WC predicts that Sn2GeSeTe2 (space group P3m1) (remark: doubtful: the gap is so narrow that the bands may be inverted) has a hole mass (harmonic mean over directions) of 0.120 m_e.
rigid-ion Morse (force field) predicts that Mn2NiO3 (space group P-3m1, trigonal) has a volume of 10 Å³/atom.
r2SCAN gives ordered MgSn0.25Si0.75N2 (space group P3m1, trigonal) a formation energy of -0.8 eV/atom.
PET-OMat-S+D3(BJ) (machine-learned potential) gives HfSSe (space group P21/m, monoclinic) a volume of 23 Å³/atom.
SevenNet-l3i5 (machine-learned potential) gives the point defect B_C in Hf2CH (space group R-3m, rhombohedral) (1 in 7) a substitution energy of 0.7 eV.
PBE predicts that the point defect B_C (site 2 of 3) in Ta4WC5 (space group R-3m, rhombohedral) (1 in 20) has a substitution energy of 0.0 eV.
PBEsol predicts that ordered In0.5Ga0.5As (space group Cm, monoclinic) has a highest zone-centre vibration of the computed cell of 244.9 cm⁻¹.
PBE gives a (10-11) slab of epsilon-indium sulphide (8.2 Å film) an electron affinity of 5.3 eV.
PBEsol gives the (100) surface of TaNb3N4 (space group Imm2) (5.9 Å film) a mean distance to the nearest neighbour of 2.060 Å, a distance between the film's outermost nuclei of 4.372 Å and a shortest distance between two atoms of 1.988 Å.
PBEsol predicts that Bi8O8TeSe3 (space group C2/m, monoclinic) has a volume of 19 Å³/atom.
rigid-ion Morse (force field) predicts that a (0001) slab of ilmenite magnesium metastannate (18.6 Å film) has a surface energy of 1.0 J/m2.
LDA gives a (1 1 1) slab of body-centered cubic niobium metal (17.9 Å film) (remark: doubtful) a density of states within about 0.2 eV of the Fermi level of 1.343 states/eV per atom.
PET-OMAD-S (machine-learned potential) predicts that a (1 0 0) slab of marcasite-type ruthenium diantimonide (space group Pnnm, orthorhombic) (6.0 Å film) has a surface energy of 1.7 J/m2.
PBEsol predicts that the point defect v_O^{×} in spinel zinc gallium oxide (space group Fd-3m, cubic) (28-atom cell, from the pure elements) has a formation energy of 4.9 eV.
PBE+D3(BJ) gives TiSn2SSe5 (space group Cm, monoclinic) a formation energy of -0.6 eV/atom.
PBE predicts that a (1 0 0) slab of GeTiO4 (space group Cmmm, orthorhombic) (13.0 Å film) has an electron affinity of 6.0 eV.
r2SCAN gives a (11-20) slab of ordered In0.5Al0.5P0.5Sb0.5 (space group R3m, rhombohedral) (10.5 Å film) an ionization potential of 4.9 eV.
PBE predicts that Sn substituting for As in Al4P2AsSb (space group Pm) (1 in 4) has a lattice constant a of 6.992 Å, a lattice constant b of 4.081 Å, a lattice constant c of 7.118 Å, a mean distance from the doped site to its 4 nearest neighbours of 2.621 Å and a change in volume per atom of 1.487 %.
PET-OMAD-S (machine-learned potential) predicts that the point defect Sc_Ta in a sheet of tantalum(IV) sulfide (under +4% of biaxial strain in its plane, 1 in 12) has a substitution energy of -1.0 eV.
revPBE predicts that C substituting for B (site 3 of 4) in WMoB4 (space group R3m) (25% C) has a density of states within about 0.4 eV of the Fermi level of 0.406 states/eV per atom.
PBE+D3(BJ) gives a free-standing 2D crystal of Sb2SeTe2 (space group R3m, rhombohedral) (1 layer) a cleavage energy of 0.5 J/m2.
LDA gives a free-standing 2D crystal of SnPtS2Se2 (space group C2/m, monoclinic) (1 layer) an ionization potential of 6.1 eV.
r2SCAN gives Bi substituting for Pb in PbSiGe2 (space group Pmn21) (25% Bi) a density of states within about 0.4 eV of the Fermi level of 0.199 states/eV per atom.
r2SCAN predicts that a slab cut parallel to the (001) plane of Ag2In5 (about 7 Å thick ({210} on the underlying cubic axes), with Au for the outermost In) (remark: doubtful) has a density of states within about 0.2 eV of the Fermi level of 0.346 states/eV per atom.